Compound & Space group & System & Theory & Cell spin magnetic moment [μB] & Maximum local spin moment [μB] \\
\hline
zinc tantalum oxide Zn$_{3}$Ta$_{2}$O$_{8}$ & C2/c & copper-on-zinc substitution ($\mathrm{Cu_{Zn}}$) (site 2 of 2), sublattice concentration 1/6 & WC & 1 & 0.580 \\